DFT results

Formula, Symmetry, Theory, V/N [Å3/atom]
U3N2Se2, R-3m, DFT-PBE, 19.1